Simulation summary

When the ScPbIO₆(11-20) surface in P312 (5.4 Å thick film) is calculated with DFT-LDA, the electron affinity is 5.01 eV.
We ran r2SCAN meta-GGA on the double perovskite La₂ZnRhO₆(010) surface (5.7 Å thick film) and found that its electron affinity is 4.77 eV.
When the BaTiO₃(001) surface in C2/c (11.9 Å thick film) is calculated with DFT (PBEsol), the electron affinity is 1.67 eV. Experiment gives BaTiO3 (phase not stated) an electron affinity of 3.82 eV (conduction band minimum relative to vacuum).
We ran r2SCAN meta-GGA on the neutral point defect Vac_O in a sheet of H₃OBr (35-atom supercell) (remark: doubtful) and found that its electron affinity is 1.86 eV.
When the (100) surface of KGeNO in Pca21 (14.4 Å film) is calculated with DFT-LDA, the electron affinity is 2.59 eV.
When the LaZrSbO₆(11-20) surface in P312 (8.1 Å thick film) is calculated with r2SCAN meta-GGA, the electron affinity is 3.74 eV.
We ran HSE06 hybrid DFT on the In₂SnO₅(001) surface in Cmcm (10.5 Å thick film) and found that its electron affinity is 4.57 eV.
We ran WC on the SrBiF₅(010) surface in C2/c (8.0 Å thick film) and found that its electron affinity is 1.81 eV.